Computed values

r2SCAN gives copper (space group Fm-3m, no. 225) (uniaxial strain ⊥ (110), zero transverse strain) (remark: past the first instability in r2SCAN) a true tensile stress σ at ε = 33% of 22.3 GPa, a true tensile stress σ at ε = 36% of 22.4 GPa, a true tensile stress σ at ε = 39% of 22.5 GPa, a true tensile stress σ at ε = 42% of 22.5 GPa, a true tensile stress σ at ε = 45% of 22.5 GPa and a true tensile stress σ at ε = 48% of 22.4 GPa.

r2SCAN+rVV10 predicts that an anatase TiO2 supercell of 8 formula units with 2 Ti replaced by La and 2 Li added interstitially (most stable ordering identified (P-1), optimized at zero stress) (remark: not checked against measurements; the anatase cell is partly reconstructed) has a ⟨La–X⟩ bond length of 2.453 Å, an effective coordination number of La of 6.8, a ⟨Ti–X⟩ bond length of 1.920 Å, an effective coordination number of Ti of 5.2, a ⟨Li–X⟩ bond length of 1.921 Å and an effective coordination number of Li of 5.

harmonic transition-state theory on rev-vdW-DF2 predicts that the reaction Ti(NH)Br* → TiNBr* + H* on N/Ti-terminated TiN(100) (remark: this method missed its lab check on barriers; the barrier may be too low, as DFT didn't follow the whole path) has a lg(k_fwd/s⁻¹) at 200 °C of 3.6, a lg(k_fwd/s⁻¹) at 300 °C of 5.1, a lg(k_fwd/s⁻¹) at 400 °C of 6.2 and a log10 of the site-normalized backward rate constant in s⁻¹ at unit coverages, 300 °C of 12.9.

r2SCAN+rVV10 predicts that wurtzite Al0.67Sc0.33N with C on 2.08% of the anion sites and O on 2.08% of the anion sites (stress-free, one quasi-random Al32Sc16CN46O cell) (remark: this method missed its lab check) has a k_t^2 of 20.3 %.

rev-vdW-DF2 predicts that platinum replacing one molybdenum atom 2.3 Å below the tetragonal MoSi2(110) surface terminated by molybdenum and silicon has a signed vertical distance of Pt above the clean slab's top atoms of -2.37 Å, an off-site displacement of Pt of 0.06 Å, a Pt–Si nearest-neighbour distance of 2.60 Å, a Pt–Mo nearest-neighbour distance of 3.14 Å, a Pt Bader charge of -1.11 e and a maximum host-atom displacement of 0.25 Å.

r2SCAN+rVV10 predicts that wurtzite-structure ZnO with 33.3% of its cation sites occupied by Mg ((0001) film biaxially strained by +2%, one Zn32Mg16O48 SQS, P reversal in 48 f.u., lowest path found, path unconstrained) has a transition-state cell volume normalized per cation site of 23.89 Å3, a c/a ratio at the transition state of 1.530 and a calculated bandgap energy (at the transition state) of 2.05 eV.

RPBE ΔSCF on r2SCAN+rVV10 geometries gives a C atom (bonded to 3 H and C) of intact adsorbed acetic acid on Ru(0001) surface with a 1/4 ML p(2×2) oxygen adlayer in hcp hollow sites (surface coverage 0.99 nm⁻²) (remark: the hole is probably overscreened in this small cell) a C 1s core-level binding energy relative to E_F (calibrated against one experimental peak) of 285.77 eV.

r2SCAN gives O_i in an m-HfO2(010) stack with TiN(001) electrodes on both sides (monoclinic HfO2 side of interface 1, 4.1 Å from the outer electrode plane, sheet density 9.4×10¹³ cm⁻²) (remark: one site in one model; includes another atom's leaving its site) an electrons donated by the defect to the electrode (Bader) of -0.84, a Bader charge on O of -1.23 e and a shortest bond length of the O atom, to Hf of 1.92 Å.